{"formula": "decomposition of SiHCl3* to SiCl3* + H* over silicon-terminated NbSi2(10-12) with preadsorbed chlorine (9.1 atoms/nm²)", "case": "surface cell area 1.53 nm²", "xc": "optB88-vdW//rev-vdW-DF2", "remark": "the same calculation in rev-vdW-DF2 missed its lab check on clean surfaces' barriers; the layer has a lower arrangement that the search missed; the surface itself rearranges; counts from the reactant's rearranged layer; the top may be too high, as its layer is in a higher form than the reactant's; the search may have missed a lower arrangement of the layer; may include a further rebuilding of the surface", "TS energy vs. gas-phase reactant [eV]": 1.42}
{"formula": "gas-phase dissociative electron attachment e⁻ + ZrPh(OMe)3 → ZrPh(OMe)2 + OCH3⁻", "xc": "B2GP-PLYP-D3(BJ)//ωB97X-D3(BJ)", "remark": "not checked against measurements", "0 K thermochemical threshold energy [eV]": 3.66}
{"formula": "bare (111) surface of cubic bixbyite In2O3", "case": "etch step *OH + *OH → *O + H2O(g) (H2O forming from OH and a neighbouring OH; once the site has reacted with 2 HBr), 1.78 nm² surface cell", "xc": "HSE06-D3(BJ)//r2SCAN+rVV10", "remark": "not checked against measurements; the initial surface may have a lower form; the product is barely a minimum", "E(TS) − E(adsorbed products) [eV]": 0.01}
{"formula": "isolated Ir_ad on Au(111) (biaxial tension, ε = 3%)", "xc": "transition-state theory on PBEsol with r2SCAN+rVV10's prefactor", "remark": "not checked against measurements; the adatom is metastable, as it's lower once it enters or rearranges the surface; functionals disagree on its spin; the prefactor is assumed, and may be tenfold off; only a scale, as the barrier is under 3 kT", "single-path rate of place exchange between adatom and surface atom at 25 °C [s⁻¹]": 2.9e+11, "single-path rate of place exchange between adatom and surface atom at 100 °C [s⁻¹]": 4.6e+11, "single-path rate of place exchange between adatom and surface atom at 250 °C [s⁻¹]": 7.9e+11, "single-path rate of place exchange between adatom and surface atom at 400 °C [s⁻¹]": 1.1e+12}
{"formula": "iridium monosilicide (IrSi)", "sg": "#62", "case": "bound Cl–vacancy pair, with the vacancy on the Ir site,", "xc": "RPBE on rescaled r2SCAN geometries", "remark": "not checked against measurements; the small cell strains the interstitial, raising its energy", "log₁₀ c_v for 50% Cl trapping at 100 °C (c_v in vacancies per host atom)": -43.4, "log₁₀ c_v for 50% Cl trapping at 400 °C (c_v in vacancies per host atom)": -24.0, "log₁₀ c_v for 50% Cl trapping at 800 °C (c_v in vacancies per host atom)": -15.1}
{"formula": "additional B atom in a-Ti42Si8N50", "case": "mean of the supercells, without zero-point correction", "xc": "RPBE on rescaled r2SCAN geometries", "remark": "not checked against measurements; a most stable site has a host atom moved to another place, and a lower one may have been missed; the glass itself settled at a site, which makes this unsure; a cell of the glass isn't fully settled; the settled glass's own saddles weren't calculated, which makes the barrier unsure; an unconverged hop may be higher; for H in metallic glasses such barriers are mostly above the measured ones; a learned potential made the glass", "E_a,diff [eV]": 2.88}
{"formula": "aluminium nitride (AlN)", "case": "Ni substitutional on Al (Ni_Al), charge -2, spin 1/2, about Cs symmetry, nucleus: N with 4 Al at 1.88 to 1.90 Å, 3.18 Å from the atom with the most spin", "xc": "PBEsol on HSE06 geometries", "isotropic part of the nitrogen-14 hyperfine tensor [MHz]": 3.07, "¹⁴N anisotropic hyperfine constant b (A∥ = a + 2b) [MHz]": 0.58, "¹⁴N NQCC [MHz]": -0.07, "site spin magnetisation (Voronoi-cell integration) [electrons]": 0.011}
{"formula": "an adlayer of NH2 on Al-terminated D023-ZrAl3(110)", "case": "1.47 nm² cell", "xc": "r2SCAN+rVV10//rev-vdW-DF2", "remark": "not checked against measurements; the surface itself rearranges; at best metastable in rev-vdW-DF2; lies above a mixture of thinner and denser layers in rev-vdW-DF2; may be far too high, as forms that rebuild the surface were set aside", "ΔE_f per adsorbate at 15.0 nm^-2 vs. NH3(g) and H2(g), mean [eV]": -0.44}